First-principles data

Formula, Case, Functional, Distance from the tungsten centre to a ligand fluorine atom [angstrom], Shortest centre–ligand W–Cl bond distance [angstrom], Largest W–Cl separation between centre and ligand [angstrom], Smallest Cl–W–Cl valence angle [°], θ_max(Cl–W–Cl) [°], Smallest Cl–W–F bond angle [°]
gaseous WF2Cl3⁻, "triplet, anion of: trichlorodifluorotungsten", ωB97X-D3(BJ), 1.879, 2.292, 2.397, 92, 176, 89